monoclinic HfO2 (P21/c), Si substitutional on Hf paired with a Ta substitutional on Hf (Si(Hf)–Ta(Hf)), charge +1 | r²SCAN (remark: such values missed their lab check, which had only other elements) | Hf 4f E_B(defective) − E_B(pristine) in the initial-state picture for an atom 4.0 Å from the defect centre: 0.44 eV | Hf 4f E_B(defective) − E_B(pristine) in the initial-state picture for an atom 4.5 Å from the defect centre: 0.48 eV | Hf 4f E_B(defective) − E_B(pristine) in the initial-state picture for an atom 4.6 Å from the defect centre: 0.10 eV